First-principles data

r²SCAN + T-matrix and Boltzmann transport predicts that a Nb atom occupying a Si lattice site in 4H-silicon carbide (orientation-averaged, quasicubic silicon position in the 4H lattice, uncharged, 1 unpaired e⁻) (remark: this method missed its lab check; leaves out scattering by the defect's spin or reorientation; rough, as its electronic state depends on the k-points; the force constants are rough) has a threshold defect concentration (lowering the lattice thermal conductivity at 300 K by 10%) of 1.5e+18 cm⁻³ and a threshold defect concentration (lowering the lattice thermal conductivity at 300 K by 50%) of 3.9e+19 cm⁻³.